Computed values

rutile (titanium(IV) oxide), ruthenium dopant on a titanium site, charge +3, spin 1/2, about Cs symmetry, nucleus: Ru with 6 O at 1.74 to 2.13 Å, part of the defect and with the most spin
functional: r²SCAN on HSE06 geometries
remark: transition-metal guests' couplings missed their lab check; the orbital term is left out, and may be large
isotropic ¹⁰¹Ru hyperfine coupling a: 66.1 MHz
axial ¹⁰¹Ru hyperfine coupling b (A∥ = a + 2b): 29.0 MHz

tetragonal strontium titanium trioxide, ruthenium dopant on a titanium site, charge +1, spin 3/2, about C1 symmetry, nucleus: Ru with 6 O at 1.90 to 1.96 Å, part of the defect and with the most spin
functional: DD-PBE0 on HSE06 geometries
remark: transition-metal guests' couplings missed their lab check; some of the distortion may be the host's own; the orbital term is left out, and may be large
isotropic ¹⁰¹Ru hyperfine coupling a: 65.4 MHz
axial ¹⁰¹Ru hyperfine coupling b (A∥ = a + 2b): 0.09 MHz